First-principles data

an O vacancy near the interface of amorphous SiO2 on amorphous InGaZnO4, 1.3 Å into the amorphous InGaZnO4 from interface 1, at a site bonded to 1 Ga + 2 In / TASK (remark: one site in one model; shallow levels aren't counted; a lower structure may be missing) / stable charge with the Fermi level at the VBM of amorphous InGaZnO4: 2 e / stable charge with the Fermi level at the CBM of amorphous InGaZnO4: 0.00 e
quartz (SiO2) (P3_221, #154), C_{i} center, defect charge +1, electron spin 1/2, point symmetry ~C1 / r2SCAN on HSE06 geometries (remark: a lower, rearranged state exists) / net spin on all the C atoms: 0.21 electrons / net spin on all the O atoms: 0.59 electrons / net spin on all the Si atoms: 0.20 electrons
wurtzite-phase Al0.67Sc0.33N (0001) layer between two grounded Ti-terminated TiN (111) contacts, 8 cation planes thick, ordered alloy with zigzag chains of the rarer cation, rock-salt TiN strained to fit the film, abrupt single-domain model, with 2/3 N added for each outermost cation at its top interface, polarized away from the top interface, planes counted from the interface that the polarization points away from / r2SCAN+rVV10 (remark: not checked against measurements; the electrode is strained by up to 5.6%; an electrode reconstructed) / density of states at the Fermi level in cation plane 1: 0.0034 per eV per cation / density of states at the Fermi level in cation plane 2: 0.00038 per eV per cation / density of states at the Fermi level in cation plane 3: 4.2e-05 per eV per cation / density of states at the Fermi level in cation plane 4: 5.9e-05 per eV per cation / density of states at the Fermi level in cation plane 5: 0.00035 per eV per cation / density of states at the Fermi level in cation plane 6: 0.0017 per eV per cation
CCHC(C)CHCHCC on the (0001) surface of ruthenium precovered with 3.9 oxygen atoms per nm², A = 1.02 nm² / r2SCAN+rVV10//rev-vdW-DF2 (remark: the same calculation in rev-vdW-DF2 missed its lab check on clean surfaces; the layer rearranges into a higher form than its reference, and a lower one may exist) / formation energy (against CH4(g) and H2(g)): 10.78 eV / change in adsorption energy from the clean surface (positive if weaker): 1.65 eV
bare (110) face of RuAl, Co atom (in C10H9Co2O4; bonded to 4 C and Co, and to 2 Al and 2 Ru of the surface) of reacted dicobalt hexacarbonyl tert-butylacetylene (split into C10H9Co2O4 (on Al and Ru), 2 × CO (on Ru) and H (on Ru)), at a coverage of 1.00/nm² / PBEsol ΔSCF on r2SCAN+rVV10 geometries (remark: not checked against measurements; other products may be lower; less sure for a transition metal in a compound) / core-level Co 2p3/2 binding-energy shift (relative to Co bonded to 5 C and Co in gaseous CCTBA, after adding the adsorbate-free surface's work function): -3.00 eV
clean Cu(111), MoO2Cl2 adsorbed on a full inhibitor layer of acetic acid (bound by AcOH → C2H3O2* + ½ H2; 6.7 per nm²), supercell area of 1.48 nm² / r2SCAN+rVV10 / shortest distance from the molecule's O to an inhibitor's H: 2.44 Å / height of the precursor's Mo above the undisturbed layer's top heavy atom: 3.1 Å / net Bader charge of the adsorbed molecule: -0.33 e
amorphous HfO2 surface bearing 6.7 OH groups per nm², reaction O-H* + Hf(NEtMe)4 → O-Hf(NEtMe)3* + HNEtMe (Hf(NEtMe)4 = tetrakis(ethylmethylamido)hafnium) at a full inhibitor layer of trimethoxy(propyl)silane (bound by Si(nPr)(OMe)3 + H* → SiC5H13O2* + CH4O; 2.5 per nm²), in-plane cell area 1.19 nm², pressure of the gas 10 Pa / transition-state theory on rev-vdW-DF2//r2SCAN+rVV10 (remark: not checked against measurements; from a constrained structure, not a true saddle; one patch of a glass that a learned potential made; the final products' energy is unknown; with estimated vibrations) / log10 of the net rate per site in s⁻¹, ignoring competing reactions (150 °C): -48.9 / log10 of the net rate per site in s⁻¹, ignoring competing reactions (250 °C): -41.0 / log10 of the net rate per site in s⁻¹, ignoring competing reactions (350 °C): -35.6
Mo1 Ni4 (I4/m, #87), DFT-r2SCAN optimised crystal structure / r2SCAN + Boltzmann transport with a constant mean free path (remark: not checked against measurements) / transverse orbital magnetoresistance Δρ/ρ (averaged over three axes, with field times mean free path at 100 T nm): 1.1 % / transverse orbital magnetoresistance Δρ/ρ (averaged over three axes, with field times mean free path at 1000 T nm): 33 % / longitudinal orbital magnetoresistance Δρ/ρ (averaged over three axes, with field times mean free path at 100 T nm): 0.63 % / longitudinal orbital magnetoresistance Δρ/ρ (averaged over three axes, with field times mean free path at 1000 T nm): 22 %
disordered RuO2 layer on Ru(0001), with 3.8 OH per nm² (a model of ruthenium's native oxide), reaction MoCl5 → MoCl4* + Cl* at a full inhibitor layer of (dimethylamino)trimethylsilane (bound by SiMe3(NMe2) + H* → SiC3H9* + C2H7N; 2.5 per nm²), less one molecule per cell,, 1.57 nm² cell / rev-vdW-DF2//r2SCAN+rVV10 (remark: not checked against measurements; its electronic state is in doubt; one patch of a glass that a learned potential made) / transition-state energy (relative to the separated reactants): -1.30 eV / activation barrier (from the adsorbed state): 0.24 eV / shift of the transition-state energy by the inhibitor (inhibited less uninhibited surface, each at its best site): 0.45 eV / reaction energy (from the separated reactants to the adsorbed products): -1.27 eV
c-In2O3, Mg_{In}–F_{O} complex, charge +1, spin 1/2, on the In site with 6 O at a mean 2.18 Å, about C1 symmetry, nucleus: In with 5 O at 2.08 to 2.19 Å, 2.57 Å from the atom with the most spin / r2SCAN on HSE06 geometries (remark: the isotropic part lacks core polarization) / isotropic ¹¹⁵In hyperfine coupling a: -215 MHz / axial ¹¹⁵In hyperfine coupling b (A∥ = a + 2b): 1.18 MHz
aqueous oxidation of the Si-Si bond of Si(GeH3)2(OH)-SiH3 (a cluster model of SiGe) by HO2⁻, 3 extra explicit H2O, [etchant] = 1 M, multistep oxidation pathway / PBE0-D3(BJ)/SMD//B3LYP-D4 (remark: this method missed its lab check) / Gibbs energy of the reactant complex relative to the separated reactants (25 °C): -20.5 kJ/mol / Gibbs energy of the first transition state relative to the separated reactants (Si-O forms, 25 °C): 26.0 kJ/mol / Gibbs energy of the intermediate relative to the separated reactants (adduct, 25 °C): 3.5 kJ/mol / Gibbs energy of the second transition state relative to the separated reactants (Si-O forms, Si-Si breaks, O-O breaks and 2 H transfers, 25 °C): 23.4 kJ/mol / Gibbs energy of the product complex relative to the separated reactants (25 °C): -510.4 kJ/mol
isolated neutral He–Be diatomic system, lowest-lying state found, classical elastic scattering, repulsive part of the interaction, vs. relative kinetic energy / scalar-relativistic MP2 (remark: not checked against measurements) / momentum-transfer cross section (at 100 eV): 0.546 Å² / momentum-transfer cross section (at 300 eV): 0.188 Å² / momentum-transfer cross section (at 1000 eV): 0.0422 Å²
an isolated pair of neutral Sc and Sb atoms, lowest electronic state found, head-on collision, by centre-of-mass energy / scalar-relativistic ωB97M-V (remark: not checked against measurements) / distance of closest approach (at 1 eV): 2.039 Å / distance of closest approach (at 3 eV): 1.925 Å / distance of closest approach (at 10 eV): 1.710 Å / distance of closest approach (at 30 eV): 1.443 Å / distance of closest approach (at 100 eV): 1.137 Å / distance of closest approach (at 300 eV): 0.856 Å
Ir1 Si1 (Pnma, #62), free-standing (100) nanofilm (thickness 0.83 nm), 9 atomic layers thick, terminated on each side by Si 1.00 Å above the next Ir plane before relaxation, current in the [001] direction at 300 K / DFT-r2SCAN (remark: not checked against measurements) / ballistic conductance per width (Fermi level shifted by -0.2 eV): 6.68 G₀/nm / ballistic conductance per width (Fermi level shifted by -0.1 eV): 6.08 G₀/nm / ballistic conductance per width (Fermi level shifted by +0.1 eV): 5.99 G₀/nm / ballistic conductance per width (Fermi level shifted by +0.2 eV): 5.99 G₀/nm
Si2 Zr1 (Cmcm, #63), randomly distributed Si vacancies, 9% of Si sites, equivalent to 5.9 per 100 total lattice sites, no thermal vibrations, isotropic average / r2SCAN + Kubo-Greenwood on PBEsol geometries (remark: not checked against measurements) / residual resistivity: 203 μΩ cm / residual resistivity per defect concentration: 35 μΩ cm per % of sites
AlHBr2 adsorbed on the W (110) facet / RPBE//rev-vdW-DF2 (remark: the same calculation in rev-vdW-DF2 missed its lab check; some starts fell apart, so it may be short-lived) / adsorption energy (negative if bound): -2.03 eV / formation energy (against Al(s), HBr(g) and H2(g)): -3.65 eV
reaction Ni(CH2CHCH2)Cp(g) + 2 SiH4(g) → NiSi2(s) + 4 C2H2(g) + 5 H2(g) / CCSD(T) with measured sublimation enthalpies and rev-vdW-DF2's formation energy of the solid / reaction enthalpy at 298 K: 5.83 eV
alpha-Al2O3 (R-3c), P on Al's site, charge +2, no free-carrier scattering, 1e20 defects/cm³, averaged over directions / PBEsol (partly with r2SCAN force constants) + T-matrix and Boltzmann transport (remark: the same calculation in r2SCAN missed its lab check on dopants that give free carriers) / lattice thermal conductivity at 300 K (with only the defect's mass change): 36.4 W/(m K)
perovskite (BaTiO3)_8 cell with 1 O missing and Ba occupying 1 of the Ti positions, most favorable arrangement found, cell and ions relaxed, space group Cm (No. 8), referred to pseudo-cubic axes a ≤ b ≤ c / DFT (LDA) (remark: not checked against measurements; an anion lies between two sites, so this means little; the cell is polar, so this may be a frozen ferroelectric's response; its symmetry isn't settled; includes local shifts around the defects) / ionic polarization from formal charges: 33.4 μC/cm²
5-coordinated surface site of GaF3 (01-12), ligand transfer F* + SiCl2(CH3)2 → Cl* + SiFCl(CH3)2, which hands Cl to a top Ga atom (originally bonded to 5 F), cell area 2.01 nm² / r2SCAN+rVV10 / zero-point correction to the activation barrier (from the adsorbed state): -0.01 eV / zero-point correction to the transition-state energy (relative to the separated reactants): 0.02 eV / zero-point correction to the adsorption energy before reaction: 0.03 eV
F⁻-induced Ge–Sn bond scission in the GeSn model cluster Ge(OH)3-SnH3 in water, explicit solvation by 3 further H2O, 1 mol dm⁻³ etchant, by an associative mechanism / r2SCAN-D4/SMD//B3LYP-D4 (remark: this method missed its lab check) / Gibbs energy of the reactant complex relative to the separated reactants (25 °C): 20.6 kJ/mol / Gibbs energy of the first transition state relative to the separated reactants (Ge-F forms, 25 °C): 39.1 kJ/mol / Gibbs energy of the first intermediate relative to the separated reactants (adduct, 25 °C): 30.9 kJ/mol / Gibbs energy of the second transition state relative to the separated reactants (Ge-Sn breaks, 25 °C): 85.4 kJ/mol / Gibbs energy of the second intermediate relative to the separated reactants (with the bond broken and a new group on the center, 25 °C): 77.9 kJ/mol / Gibbs energy of the third transition state relative to the separated reactants (Ge-O forms, 25 °C): 86.6 kJ/mol
one N2 molecule on free-standing graphene with a divacancy whose 4 rim atoms are replaced by O / HSE06-D3(BJ) on r2SCAN+rVV10 geometries (remark: r2SCAN+rVV10 missed its lab check on the few such cases measured; partly strain, at r2SCAN+rVV10's lattice constant) / energy relative to the free gas (at the transition state for passing through): 4.83 eV / barrier to pass through the sheet from its physisorption well: 4.96 eV
am-Ga2O3, Ga atom (bonded to 4 O; 3.76 Å from the defect) at an O vacancy holding one H (charge +1; as H on metal; the missing O was bonded to 4 Ga; nearest metals Ga at 1.8 Å, Ga at 2.1 Å, Ga at 2.2 Å, Ga at 2.3 Å and Ga at 3.4 Å) / HSE06 on r2SCAN geometries (remark: such values missed their lab check; a learned potential made the glass) / quadrupole coupling C_Q of ⁷¹Ga: 24.1 MHz
tungstenite (WS2) (P6_3/mmc, #194), H_{i} center, 2H polytype, at the measured lattice, charge +1, D3h symmetry, local vibrational mode: the 2nd highest of 3 / DFT-PBEsol / harmonic wavenumber: 626 cm-1
elementary step Mo(NH3)F2* → Mo(NH2)F2* + H* on β-Mo2N(001) (Mo/N termination) / r2SCAN+rVV10//rev-vdW-DF2 (remark: this method puts whole depositions too far uphill) / reaction energy (each species adsorbed separately): -0.57 eV
gaseous MoCl3(NH2), name: amidotrichloromolybdenum / PBE0-D3(BJ)//ωB97X-D3(BJ) (remark: not checked against measurements) / vertical ionization energy: 8.29 eV / adiabatic ionization energy: 7.97 eV / vertical electron affinity: 1.41 eV / adiabatic electron affinity: 2.30 eV / anion vertical detachment energy: 3.25 eV
free-standing (111) slab of polar orthorhombic (Pca21) Hf0.5Zr0.5O2 with 5 cation layers, polar axis along c, alternating Hf and Zr planes, 1 NH2⁻ adsorbed on the positive surface and 1 H⁺ on the negative surface per 45 Å² cell / PBEsol on r2SCAN+rVV10 geometries (remark: not checked against measurements) / surface energy (mean of both faces, relative to the crystal and free NH3 at 0 K): 1.04 J/m² / energy relative to the bulk monoclinic (P21/c) phase and free NH3 at 0 K: 349.2 meV per cation / energy of the crystal that it was cut from relative to the bulk monoclinic (P21/c) phase: 55.2 meV per cation / energy change from the bare film (per pair of charges put on the faces, taking up NH3, negative if favorable): -1.770 eV
gas-phase dissociative electron attachment e⁻ + SMe → H2CS⁻ + H, parent molecule: methanethiyl radical / PBE0-D3(BJ)//ωB97X-D3(BJ) (remark: not checked against measurements) / thermochemical threshold energy at 0 K: 1.67 eV
wurtzite ZnO (P63mc), Er on Zn's site, charge +1, no free-carrier scattering, 1e20 defects/cm³ / PBEsol (partly with r2SCAN force constants) + T-matrix and Boltzmann transport (remark: the same calculation in r2SCAN missed its lab check on dopants that give free carriers; the defect's scattering is probably a little low) / lattice thermal conductivity at 300 K (perpendicular to c): 25.8 W/(m K) / lattice thermal conductivity at 300 K (along c): 26.8 W/(m K)
the gas-phase reaction TiCp(OMe)3 + SiH4 → TiCpH(OMe)2 + SiH3(OMe) / ωB97M(2)//PBE0-D3(BJ) (remark: not checked against measurements) / reaction enthalpy at 298 K: 40.0 kJ/mol
HCOOH(ad) → HCOO(ad) + H(ad) on Cp/Mo(110) (Cp precoverage 2.3 × 10¹⁴ cm⁻²), A = 1.75 nm² / rev-vdW-DF2 (remark: this method missed its lab check on clean surfaces' barriers) / activation barrier from the adsorbed reactant: 0.45 eV / reverse activation barrier from the separately adsorbed products: 1.75 eV
the gas-phase reaction Ti(C5Me5)(OMe)3 → Ti(C5Me5)H(OMe)2 + HCHO / CCSD(T)//PBE0-D3(BJ) (remark: not checked against measurements) / reaction enthalpy at 298 K: 211.0 kJ/mol